First-principles data

crystal; space group; case; method; result
Pt3Ti3Ge2Si; I-4m2; -; PET-OMat-S+D3(BJ) (machine-learned potential); bulk modulus K 165 GPa
In2AsP; P3m1; (11-20) surface, 4.2 Å film; MACE-MPA-0 (machine-learned potential); surface energy 0.4 J m⁻²
ZrHf3O8; Amm2; neutral oxygen vacancy (VO) (site 2 of 6), calculated in a cell of 24 atoms; PBE0@PBE; "calculated widest band gap in the vicinity of the Fermi level 3.522 eV; calculated gap between the highest occupied and lowest unoccupied levels 2.901 eV"
VTaC2; P4/mmm; (110) facet, thickness t = 10.8 Å; PW91; E_vac − E_F 3.9 eV
VSeTe; P-3m1; 2D form, 1-layer; PBE+D3(BJ); largest on-site spin moment 0.906 μB
hcp Pb; -; -; SCAN; "DOS near E_F (about ±0.2 eV) 0.544 states/eV per atom; average v_F 11.58 10⁵ m/s"
Ni; -; (111) facet, thickness t = 10.0 Å; PBEsol; magnetic moment 0.7 Bohr magnetons per atom
PbCdNa2; F-43m; neutral cadmium antisite on the lead site (CdPb), calculated in a cell of 32 atoms; LAK; DOS near E_F (about ±0.4 eV) 0.172 states/eV per atom